Relaxed structures from a DFT study of the reaction O-SnMe3* + H2O → O-SnMe2(OH)* + CH4 (co-reactant's ligand exchange; following O-H* + SnMe4 → O-SnMe3* + CH4; the grafted Sn is bonded to one O of the surface) on α-cristobalite SiO2(101) with 4.9 single silanols per nm²

They can include metastable forms, forms that only their symmetry keeps from distorting, and reference structures, such as a clean host or a free molecule. Many lattices were held, and may come from another functional. Learned potentials proposed many of the starting structures, and made any amorphous part.

A slab (2 C, 22 H, 65 O, 32 Si and 1 Sn atoms), relaxed in r2SCAN+rVV10 with the first 40 atoms held:
122
Lattice="12.8567 0 0 -2.0524 12.6918 0 0 0 27.5" pbc="T T F"
H 7.08 2.814 6
H 3.353 5.987 6
H -0.375 9.16 6
H 8.755 12.333 6
H 1.73 0.184 6.474
H 10.859 3.357 6.474
H 7.132 6.53 6.474
H 3.405 9.703 6.474
O 5.86 1.102 7.332
O 2.133 4.275 7.332
O 11.262 7.448 7.332
O 7.535 10.621 7.332
Si 6.589 2.542 7.355
Si 2.862 5.715 7.355
Si -0.866 8.888 7.355
Si 8.264 12.061 7.355
Si 2.254 0.295 7.843
O 9.267 0.518 7.773
Si 11.383 3.467 7.843
O 5.539 3.691 7.773
Si 7.656 6.64 7.843
O 1.812 6.864 7.773
Si 3.929 9.813 7.843
O 10.941 10.037 7.773
O 0 2.816 7.898
O 9.129 5.989 7.898
O 5.402 9.162 7.898
O 1.675 12.335 7.898
Si 5.232 0.017 8.345
O 2.383 1.84 8.29
Si 1.505 3.19 8.345
O 11.512 5.013 8.29
Si 10.634 6.363 8.345
O 7.785 8.186 8.29
Si 6.907 9.536 8.345
O 4.058 11.358 8.29
O 7.806 2.577 8.414
O 4.078 5.75 8.414
O 0.351 8.923 8.414
O 9.481 12.096 8.414
Si 9.108 1.721 8.85
Si 10.774 11.238 8.849
O 10.409 2.679 8.862
Si 5.377 4.89 8.854
O 6.679 5.848 8.867
Si 1.649 8.068 8.852
O 2.958 9.015 8.869
O -0.772 12.186 8.868
O 5.294 0.632 9.834
O 1.547 3.828 9.825
O 10.684 7.007 9.821
O 6.893 10.153 9.841
O 8.943 1.152 10.348
O 5.178 4.305 10.349
O 10.513 10.667 10.337
O 1.425 7.516 10.357
O 0.149 2.09 11.209
O 9.199 5.328 11.183
O 1.816 11.613 11.219
Si 4.647 0.344 11.281
Si 0.899 3.525 11.265
Si 10.003 6.731 11.25
O 5.506 8.502 11.342
Si 6.285 9.929 11.322
O 3.596 1.539 11.588
O -0.149 4.703 11.62
O 8.991 7.933 11.598
O 5.285 11.128 11.718
Si 11.065 10.822 11.849
Si 9.431 1.379 11.876
Si 5.665 4.484 11.884
Si 1.908 7.674 11.891
O -0.317 10.18 11.936
O 10.9 0.752 12.122
O 7.152 3.894 12.098
O 3.384 7.051 12.072
O 9.568 2.95 12.245
Si 8.691 4.299 12.335
O 5.758 6.047 12.284
Si 1.187 10.623 12.34
O -1.653 12.373 12.285
O 5.772 0.37 12.435
Si 12.454 1.081 12.362
O 2.06 3.541 12.392
O 11.157 6.705 12.387
Si 4.918 7.42 12.392
O 2.008 9.215 12.38
O 7.49 9.932 12.402
Si 3.376 2.657 12.737
Si -0.384 5.837 12.749
O 8.37 0.646 12.825
O 4.64 3.663 12.833
O 0.884 6.842 12.835
Si 8.785 9.041 12.764
O 10.077 10.017 12.85
Si 5.09 12.283 12.859
O -0.159 1.794 13.814
O 8.89 5.028 13.787
O 1.263 11.366 13.768
O 4.986 8.011 13.913
H 0.76 1.775 14.123
O 3.04 1.894 14.143
H 3.305 0.961 14.162
H 9.779 4.959 14.162
O -0.708 5.129 14.182
H 8.669 7.348 14.214
O 8.486 8.297 14.179
H -0.425 4.21 14.281
H 5.855 8.25 14.262
O 5.044 11.735 14.356
H 4.436 11.029 14.691
H 3.676 9.087 14.88
H -0.648 9.042 14.965
H 0.709 7.912 15.194
O 3.46 9.888 15.385
Sn 1.562 10.444 15.53
C 0.213 8.798 15.591
H -0.118 8.612 16.612
H 2.562 12.664 16.578
H 2.838 0.04 16.725
C 1.667 12.101 16.846
H 1.741 11.774 17.883

A slab (2 C, 22 H, 65 O, 32 Si and 1 Sn atoms), relaxed in r2SCAN+rVV10 with the first 40 atoms held:
122
Lattice="12.8567 0 0 -2.0524 12.6918 0 0 0 27.5" pbc="T T F"
H 7.08 2.814 6
H 3.353 5.987 6
H -0.375 9.16 6
H 8.755 12.333 6
H 1.73 0.184 6.474
H 10.859 3.357 6.474
H 7.132 6.53 6.474
H 3.405 9.703 6.474
O 5.86 1.102 7.332
O 2.133 4.275 7.332
O 11.262 7.448 7.332
O 7.535 10.621 7.332
Si 6.589 2.542 7.355
Si 2.862 5.715 7.355
Si -0.866 8.888 7.355
Si 8.264 12.061 7.355
Si 2.254 0.295 7.843
O 9.267 0.518 7.773
Si 11.383 3.467 7.843
O 5.539 3.691 7.773
Si 7.656 6.64 7.843
O 1.812 6.864 7.773
Si 3.929 9.813 7.843
O 10.941 10.037 7.773
O 0 2.816 7.898
O 9.129 5.989 7.898
O 5.402 9.162 7.898
O 1.675 12.335 7.898
Si 5.232 0.017 8.345
O 2.383 1.84 8.29
Si 1.505 3.19 8.345
O 11.512 5.013 8.29
Si 10.634 6.363 8.345
O 7.785 8.186 8.29
Si 6.907 9.536 8.345
O 4.058 11.358 8.29
O 7.806 2.577 8.414
O 4.078 5.75 8.414
O 0.351 8.923 8.414
O 9.481 12.096 8.414
Si 9.109 1.722 8.844
Si 10.777 11.239 8.847
O 10.409 2.679 8.864
Si 5.376 4.89 8.855
O 6.68 5.846 8.865
Si 1.649 8.066 8.851
O 2.955 9.019 8.868
O -0.772 12.188 8.867
O 5.296 0.633 9.837
O 1.555 3.844 9.818
O 10.653 7.004 9.828
O 6.898 10.145 9.844
O 8.952 1.129 10.337
O 5.176 4.295 10.344
O 1.427 7.492 10.345
O 10.534 10.67 10.337
O 0.157 2.122 11.198
O 1.828 11.625 11.244
Si 4.645 0.356 11.282
Si 0.907 3.556 11.259
O 9.192 5.371 11.263
Si 10.006 6.769 11.286
Si 6.302 9.908 11.327
O 5.511 8.501 11.368
O 3.607 1.551 11.608
O -0.141 4.727 11.62
O 9.018 7.988 11.654
O 5.299 11.129 11.701
Si 9.48 1.388 11.844
Si -1.749 10.847 11.838
Si 5.686 4.481 11.874
Si 1.947 7.653 11.869
O -0.288 10.178 11.935
O 3.416 7.019 12.029
O 10.937 0.747 12.105
O 7.16 3.848 12.063
O 9.597 2.955 12.189
O -1.586 12.407 12.238
Si 12.492 1.095 12.343
O 5.802 6.039 12.262
O 2.055 9.203 12.321
Si 1.221 10.596 12.344
O 5.789 0.379 12.434
O 2.071 3.564 12.385
Si 8.685 4.284 12.357
O 11.19 6.741 12.391
Si 4.941 7.4 12.428
O 7.502 9.967 12.409
Si 3.382 2.685 12.743
O 8.426 0.642 12.816
O 4.656 3.674 12.836
Si -0.36 5.863 12.754
O 0.92 6.85 12.833
Si 8.824 9.116 12.806
Si 5.122 12.318 12.779
O 10.108 10.099 12.861
O -0.136 1.788 13.805
O 1.316 11.285 13.798
O 8.802 4.882 13.859
O 5.134 7.906 13.941
H 0.783 1.788 14.114
H 3.324 1.015 14.209
O 3.031 1.935 14.154
H 9.681 5.11 14.184
O -0.67 5.162 14.191
H -0.432 4.231 14.278
O 8.675 8.484 14.287
O 4.996 11.741 14.312
H 4.45 8.452 14.402
H 7.874 7.977 14.462
H -0.396 8.718 14.817
H 5.827 11.757 14.797
H 4.065 10.347 14.952
O 3.506 9.591 15.22
H 0.927 7.703 15.438
Sn 1.665 10.281 15.507
C 0.352 8.613 15.605
H -0.145 8.571 16.574
H 2.595 12.537 16.598
H 0.832 12.472 16.848
C 1.758 11.899 16.888
H 1.917 11.534 17.903

A slab (2 C, 22 H, 65 O, 32 Si and 1 Sn atoms), relaxed in r2SCAN+rVV10 with the first 40 atoms held:
122
Lattice="12.8567 0 0 -2.0524 12.6918 0 0 0 27.5" pbc="T T F"
H 7.08 2.814 6
H 3.353 5.987 6
H -0.375 9.16 6
H 8.755 12.333 6
H 1.73 0.184 6.474
H 10.859 3.357 6.474
H 7.132 6.53 6.474
H 3.405 9.703 6.474
O 5.86 1.102 7.332
O 2.133 4.275 7.332
O 11.262 7.448 7.332
O 7.535 10.621 7.332
Si 6.589 2.542 7.355
Si 2.862 5.715 7.355
Si -0.866 8.888 7.355
Si 8.264 12.061 7.355
Si 2.254 0.295 7.843
O 9.267 0.518 7.773
Si 11.383 3.467 7.843
O 5.539 3.691 7.773
Si 7.656 6.64 7.843
O 1.812 6.864 7.773
Si 3.929 9.813 7.843
O 10.941 10.037 7.773
O 0 2.816 7.898
O 9.129 5.989 7.898
O 5.402 9.162 7.898
O 1.675 12.335 7.898
Si 5.232 0.017 8.345
O 2.383 1.84 8.29
Si 1.505 3.19 8.345
O 11.512 5.013 8.29
Si 10.634 6.363 8.345
O 7.785 8.186 8.29
Si 6.907 9.536 8.345
O 4.058 11.358 8.29
O 7.806 2.577 8.414
O 4.078 5.75 8.414
O 0.351 8.923 8.414
O 9.481 12.096 8.414
Si 1.644 8.062 8.842
Si 10.777 11.24 8.845
Si 9.107 1.719 8.855
O 10.409 2.676 8.864
Si 5.378 4.896 8.859
O 6.685 5.845 8.865
O 2.952 9.014 8.87
O -0.772 12.19 8.866
O 5.275 0.622 9.843
O 1.549 3.836 9.823
O 10.659 7.003 9.827
O 6.954 10.16 9.831
O 1.386 7.434 10.308
O 10.545 10.666 10.334
O 8.935 1.145 10.355
O 5.181 4.37 10.378
O 0.118 2.152 11.224
Si 4.648 0.398 11.311
Si 0.896 3.571 11.267
O 9.251 5.336 11.273
Si 10.019 6.761 11.285
O 5.524 8.484 11.252
Si 6.309 9.9 11.285
O 1.754 11.711 11.324
O 3.661 1.638 11.628
O -0.124 4.773 11.621
O 9.004 7.96 11.644
O 5.293 11.112 11.615
Si 1.937 7.659 11.806
Si 11.091 10.86 11.841
Si 9.424 1.352 11.888
Si 5.674 4.573 11.912
O 3.4 7.004 11.962
O -0.309 10.184 11.982
O 10.907 0.75 12.12
O 7.144 3.941 12.107
O 2.076 9.225 12.142
O -1.61 12.422 12.232
O 9.522 2.917 12.273
O 5.808 0.384 12.439
Si 12.458 1.105 12.357
O 2.052 3.587 12.399
Si 8.689 4.296 12.389
O 5.778 6.124 12.359
O 11.204 6.779 12.392
Si 4.895 7.484 12.365
O 7.462 9.905 12.421
Si 1.218 10.584 12.355
O 8.39 0.56 12.839
Si 3.391 2.756 12.764
Si -0.347 5.904 12.756
O 0.93 6.911 12.85
Si 8.814 9.092 12.797
O 10.064 10.117 12.841
Si 5.091 12.218 12.785
O 4.637 3.775 12.87
O -0.16 1.785 13.824
O 4.928 8.257 13.788
O 8.839 4.957 13.868
O 1.373 11.084 13.875
H 0.755 1.76 14.139
O 3.037 2.035 14.187
H 9.736 5.086 14.201
O -0.64 5.209 14.2
H 5.124 10.537 14.224
O 4.9 11.479 14.216
H -0.391 4.281 14.293
H 4.09 8.253 14.32
O 8.738 8.437 14.273
H 3.537 1.238 14.397
H 8.185 7.657 14.387
H -0.896 8.869 14.551
H 2.055 7.597 14.717
O 2.578 8.331 15.068
Sn 1.382 9.893 15.489
C -0.58 9.072 15.576
H -1.282 9.776 16.023
H -0.574 8.143 16.147
H 3.365 11.415 16.338
C 2.495 11.038 16.88
H 1.899 11.87 17.254
H 2.815 10.411 17.712

A slab (2 C, 22 H, 65 O, 32 Si and 1 Sn atoms), relaxed in r2SCAN+rVV10 with the first 40 atoms held:
122
Lattice="12.8567 0 0 -2.0524 12.6918 0 0 0 27.5" pbc="T T F"
H 7.08 2.814 6
H 3.353 5.987 6
H -0.375 9.16 6
H 8.755 12.333 6
H 1.73 0.184 6.474
H 10.859 3.357 6.474
H 7.132 6.53 6.474
H 3.405 9.703 6.474
O 5.86 1.102 7.332
O 2.133 4.275 7.332
O 11.262 7.448 7.332
O 7.535 10.621 7.332
Si 6.589 2.542 7.355
Si 2.862 5.715 7.355
Si -0.866 8.888 7.355
Si 8.264 12.061 7.355
Si 2.254 0.294 7.843
O 9.266 0.518 7.774
Si 11.383 3.467 7.843
O 5.539 3.691 7.774
Si 7.656 6.64 7.843
O 1.812 6.864 7.774
Si 3.929 9.813 7.843
O 10.942 10.037 7.774
O 0 2.816 7.898
O 9.129 5.989 7.898
O 5.402 9.162 7.898
O 1.675 12.335 7.898
Si 5.232 0.017 8.345
O 2.383 1.84 8.29
Si 1.505 3.19 8.345
O 11.512 5.013 8.29
Si 10.634 6.363 8.345
O 7.785 8.186 8.29
Si 6.907 9.536 8.345
O 4.058 11.358 8.29
O 7.806 2.577 8.414
O 4.078 5.75 8.414
O 0.351 8.923 8.414
O 9.48 12.096 8.414
Si 9.111 1.721 8.85
Si 10.773 11.236 8.847
O 10.409 2.68 8.865
Si 5.378 4.892 8.852
O 6.68 5.85 8.866
Si 1.651 8.066 8.856
O 2.955 9.02 8.866
O -0.774 12.185 8.87
O 5.236 0.634 9.84
O 1.541 3.834 9.822
O 10.68 7.015 9.818
O 6.92 10.17 9.832
O 5.198 4.299 10.345
O 10.489 10.651 10.324
O 8.961 1.146 10.353
O 1.466 7.494 10.358
O 0.162 2.114 11.24
O 9.218 5.33 11.191
Si 10.005 6.744 11.25
Si 4.597 0.397 11.307
Si 0.9 3.557 11.271
O 5.481 8.526 11.282
Si 6.283 9.931 11.291
O 1.787 11.662 11.315
O -0.155 4.735 11.613
O 8.975 7.937 11.593
O 3.593 1.607 11.667
O 5.291 11.15 11.664
Si 11.069 10.802 11.825
Si 9.472 1.376 11.874
Si 5.693 4.513 11.873
Si 1.941 7.685 11.897
O -0.325 10.133 11.871
O 10.934 0.755 12.145
O 7.171 3.904 12.109
O 3.417 7.073 12.13
O 9.578 2.943 12.247
O 5.813 6.085 12.226
O -1.628 12.355 12.237
Si 8.713 4.302 12.343
O 2.041 9.237 12.328
O 5.794 0.446 12.405
Si 12.5 1.069 12.374
O 2.056 3.607 12.396
O 11.158 6.742 12.385
Si 4.962 7.447 12.384
O 7.461 9.942 12.405
Si 1.15 10.594 12.369
Si -0.378 5.876 12.742
Si 8.77 9.053 12.748
O 8.414 0.612 12.829
Si 3.375 2.753 12.804
O 4.661 3.741 12.843
O 0.896 6.867 12.832
O 10.06 10.027 12.836
Si 5.083 12.321 12.759
O -0.088 1.722 13.845
O 8.934 5.013 13.799
O 1.078 11.239 13.818
O 5.172 8.066 13.877
H 0.843 1.743 14.122
H 9.841 4.965 14.138
O 3.024 2.125 14.247
O -0.738 5.175 14.172
H 6.087 8.075 14.192
O 8.428 8.318 14.165
H 8.728 7.404 14.258
O 4.802 11.72 14.254
H -0.325 4.323 14.357
H 5.459 11.118 14.617
H 3.696 1.573 14.732
H 5.532 0.368 15.214
H 3.427 9.463 15.244
O 4.651 0.5 15.593
Sn 1.661 11.43 15.69
C 2.951 9.806 16.163
H 1.571 0.185 16.317
H -0.881 11.157 16.537
H 2.373 8.993 16.603
C -0.129 11.925 16.717
H 3.709 10.137 16.874
H 0.048 12.024 17.788

A slab (2 C, 22 H, 65 O, 32 Si and 1 Sn atoms), relaxed in r2SCAN+rVV10 with the first 40 atoms held:
122
Lattice="12.8567 0 0 -2.0524 12.6918 0 0 0 27.5" pbc="T T F"
H 7.08 2.814 6
H 3.353 5.987 6
H -0.375 9.16 6
H 8.755 12.333 6
H 1.73 0.184 6.474
H 10.859 3.357 6.474
H 7.132 6.53 6.474
H 3.405 9.703 6.474
O 5.86 1.102 7.332
O 2.133 4.275 7.332
O 11.262 7.448 7.332
O 7.535 10.621 7.332
Si 6.589 2.542 7.355
Si 2.862 5.715 7.355
Si -0.866 8.888 7.355
Si 8.264 12.061 7.355
Si 2.254 0.295 7.843
O 9.267 0.518 7.773
Si 11.383 3.467 7.843
O 5.539 3.691 7.773
Si 7.656 6.64 7.843
O 1.812 6.864 7.773
Si 3.929 9.813 7.843
O 10.941 10.037 7.773
O 0 2.816 7.898
O 9.129 5.989 7.898
O 5.402 9.162 7.898
O 1.675 12.335 7.898
Si 5.232 0.017 8.345
O 2.383 1.84 8.29
Si 1.505 3.19 8.345
O 11.512 5.013 8.29
Si 10.634 6.363 8.345
O 7.785 8.186 8.29
Si 6.907 9.536 8.345
O 4.058 11.358 8.29
O 7.806 2.577 8.414
O 4.078 5.75 8.414
O 0.351 8.923 8.414
O 9.481 12.096 8.414
Si 10.772 11.236 8.846
Si 9.11 1.72 8.853
O 10.409 2.679 8.865
Si 5.379 4.893 8.854
O 6.681 5.849 8.865
Si 1.651 8.066 8.855
O 2.956 9.02 8.867
O -0.774 12.184 8.87
O 5.238 0.637 9.838
O 1.537 3.826 9.826
O 10.679 7.009 9.82
O 6.933 10.178 9.825
O 10.481 10.648 10.32
O 8.955 1.147 10.358
O 5.194 4.324 10.355
O 1.465 7.496 10.357
O 0.154 2.103 11.245
O 9.242 5.303 11.198
O 5.503 8.495 11.237
Si 4.606 0.389 11.306
Si 0.896 3.544 11.275
Si 10.012 6.727 11.254
Si 6.291 9.911 11.274
O 1.79 11.655 11.296
O -0.154 4.726 11.62
O 8.97 7.909 11.601
O 5.272 11.105 11.648
O 3.599 1.597 11.674
Si 11.062 10.791 11.821
Si 9.452 1.354 11.889
Si 5.687 4.522 11.887
Si 1.939 7.688 11.896
O -0.328 10.13 11.856
O 7.166 3.915 12.111
O 3.421 7.088 12.126
O 10.921 0.744 12.151
O -1.641 12.343 12.242
O 9.552 2.917 12.283
O 5.803 6.087 12.28
O 2.036 9.238 12.331
O 5.805 0.426 12.399
Si 12.487 1.058 12.378
O 2.054 3.591 12.398
Si 8.711 4.291 12.355
O 11.168 6.738 12.386
Si 4.966 7.463 12.372
O 7.462 9.921 12.392
Si 1.145 10.597 12.353
Si -0.372 5.87 12.747
Si 8.767 9.034 12.748
O 8.398 0.569 12.831
Si 3.376 2.742 12.808
O 4.656 3.736 12.848
O 0.904 6.86 12.832
O 10.06 10.005 12.83
Si 5.076 12.266 12.758
O -0.096 1.709 13.85
O 8.927 5.017 13.804
O 5.175 8.166 13.836
O 1.072 11.256 13.795
H 0.837 1.743 14.12
H 9.83 4.963 14.153
O -0.728 5.176 14.18
H 6.083 8.136 14.172
O 8.42 8.306 14.166
O 4.821 11.609 14.232
O 3.023 2.118 14.253
H 8.706 7.388 14.256
H 5.004 10.665 14.318
H -0.319 4.323 14.368
H 3.694 1.566 14.739
H 5.514 0.325 15.24
H 3.154 9.299 15.244
O 4.633 0.479 15.609
Sn 1.597 11.435 15.684
H -0.858 12.421 15.89
C 2.875 9.803 16.17
C -0.222 11.956 16.645
H 3.768 10.181 16.669
H 2.36 9.1 16.825
H -0.723 11.074 17.045
H -0.026 12.665 17.449
